Calculated properties

Crystal, Space group, Case, Theory, Remark, Result
L21 InCu2Tb, -, face: (1 0 0), "a learned potential, on slabs that it relaxed and DFT didn't", -, "area-weighted surface energy of the Wulff shape (MLIP-relaxed slabs, no DFT relaxation) 1.56 J/m²; surface area share of the dominant form in the equilibrium morphology (slabs relaxed by ML potential, not DFT) 31 %; flatness of the Wulff polyhedron based on surface slabs relaxed only with a machine-learned force field 1; elongation of the Wulff construction from slabs optimized with a machine learning interatomic potential but not with DFT 1; Wulff shape sphericity (MLIP-relaxed slabs, no DFT relaxation) 0.98; A({100})/A_total in the Wulff construction (slabs relaxed by MLIP only, not DFT) 15 %"
Ti3S4, P63/m, slab: large, DFT (r2SCAN), -, r²SCAN ΔE_ads(Cl) -2.02 eV; difference in adsorption energy (Cl minus OH) at the r2SCAN level -0.12 eV
CaSiTeO6, P6322, -, DFT (r2SCAN), -, V/N 11.9 Å³/atom
Sr7NaGe8O24, Pm-3m, -, DFT (r2SCAN), -, shear modulus of elasticity 128 GPa; elastic modulus 315 GPa
YPd4HgCd, Cmmm, -, DFT (r2SCAN), -, crystal density 11.14 g/cm3; cohesive energy per atom 3.76 eV atom⁻¹; electronic DOS g(E_F) 0.171 per eV per atom
Zr2Cd3, I4/mmm, -, DFT (r2SCAN), -, shear modulus of elasticity 44 GPa; elastic modulus 113 GPa
HfMgN2, R-3m, -, DFT (PBEsol), -, crystal density 8.62 g/cm3
Sc3TlS5, Pnma, -, hybrid DFT (HSE06), -, calculated minimum direct energy gap 2.20 eV; calculated band gap in the presence of spin-orbit coupling 2.18 eV
MnRe7B16(10-12) surface, P-6m2, -, DFT (r2SCAN), -, surface energy σ 3.61 J/m²
PtSrSi4O10(001) surface, P4/ncc, -, DFT (r2SCAN), may be polar, surface energy σ 1.53 J/m²
Ga5Os2Si, Cmm2, -, DFT (r2SCAN), -, bulk modulus K 137 GPa
TiSb2, C2/m, -, DFT (PBEsol), -, enthalpy of formation -0.35 eV atom⁻¹
RbSc2OTe2, P4/mmm, (001) surface, DFT (r2SCAN), -, surface energy σ 0.26 J/m²
SnPb2Y, Cmcm, -, DFT (r2SCAN), -, V/N 28.7 Å³/atom
Sc3La3Sr3Ge2SiO18, P3, H interstitial defect (H_i), DFT (r2SCAN), -, binding energy of a single interstitial H atom -3.12 eV; relaxation volume of one H interstitial 4.2 Å^3; M_tot(host cell + one H atom) − M_tot(host cell) 1 μB
Ga3IrNi(01-11) surface, P3m1, NM calculation, r2SCAN+rVV10, -, surface energy σ 1.50 J/m²
CuReO4, Pnma, (111) surface, r2SCAN+U+rVV10, -, surface energy σ 0.46 J/m²
Nb8NaC6S4, P2/m, -, DFT (r2SCAN), -, enthalpy of formation -0.92 eV atom⁻¹
TaBa3F11, Cmc21, "element: F, temperature: 800, vacancies: 0", "PET-MAD corrected by r2SCAN+rVV10, by classical dynamics", from a line fitted to a curved Arrhenius plot, activation energy for F diffusion in the perfect crystal from MD with a DFT-corrected potential 0.85 eV
La2EuO2, I4/mmm, -, DFT (r2SCAN), -, average surface energy of the equilibrium crystal shape 0.55 J/m²; Wulff shape flatness 1.28; elongation of the equilibrium crystal habit 1; sphericity Ψ of the equilibrium particle shape 0.90; formation energy of a 5-nanometer particle -2.282 eV atom⁻¹
V7ScO19, R-3, -, DFT (r2SCAN), -, enthalpy of formation -2.57 eV atom⁻¹
TaLa6O12, R-3, -, DFT (r2SCAN), -, magnetic moment per atom 0.05 μ_B/atom
Zr6Au3C4, R-3m, -, DFT (r2SCAN), -, bulk modulus K 167 GPa
Cu4Fe7Si3(010) surface, Cmmm, -, RPBE, -, ΔE_H (RPBE) -0.19 eV; ΔE_CH3* (RPBE) 0.36 eV; H adsorption energy minus CH3 adsorption energy (RPBE) -0.55 eV
Pt2YBa, Pmmn, -, DFT (r2SCAN), -, magnetic moment per atom 0.00 μ_B/atom
Sn4Ni4ZrTh3, P-43m, -, r2SCAN+rVV10, -, bulk modulus K 113 GPa
Re2WRuNi2O11F, P-1, -, DFT (r2SCAN), -, crystal density 8.53 g/cm3; E_compound − E_competing phases 97 meV per atom; cohesive energy per atom 5.59 eV atom⁻¹
GaCu7K40O16Se8, Imm2, -, hybrid DFT (HSE06), -, magnetic moment per atom 0.00 μ_B/atom
Sn5Cu5Sc4Na2K, P3m1, -, r2SCAN+rVV10, -, bulk modulus K 27 GPa
TlB4O6, R-3, -, DFT (r2SCAN), -, enthalpy of formation -2.24 eV atom⁻¹
NiAs-type TiAs(10-10) surface, -, -, DFT (r2SCAN), -, electron work function 4.69 eV
Os2Pb2O7, Fd-3m, -, DFT (r2SCAN), -, magnetic moment per atom 0.00 μ_B/atom